Simulation summary

- Si(100) contacted by Ir: r²SCAN with HSE06 band edges φBn 0.62 eV, φBp 0.50 eV [expt.: Ir on Si: Schottky barrier for electrons = 0.77 eV (300 K, n-type, highest reported value), Schottky barrier for holes = 0.25 eV ((001) face, laterally homogeneous, image-force corrected, I/V)]
- Pt3Ge2(100) contact to SrAgP(0001): r²SCAN+rVV10 with HSE06 band edges (remark: this method failed a lab check: a barrier's change between two metals on one substrate) φBn 1.05 eV, φBp -0.11 eV